compound, space group, case, method, remark, result
M-carbon (C), -, "neutral Li interstitial, supercell size: 32 atoms, reference: pure elements", MACE-MPA-0 (machine-learned potential), -, defect formation energy 2.9 eV
P2WO8, C2/m, "Si substituting for P (site 2 of 2), 1 in 8", BEEF-vdW, doubtful: it includes the strain energy of another functional's geometry, substitution energy 0.1 eV
Li7 O6 Ta1, R3, "Pt incorporated on the Li sublattice (site 1 of 3), 1 out of 28", DFT (r2SCAN), -, lattice constant a 5.551 Å; lattice constant c 14.54 Å; mean distance from the doped site to its 3 nearest neighbours 2.161 Å; change in volume per atom 2.673 %
Be1 Se4 Zn3, I-42m, "(100) surface, 13.8 Å thick film", HSEsol, -, ionization potential 6.6 eV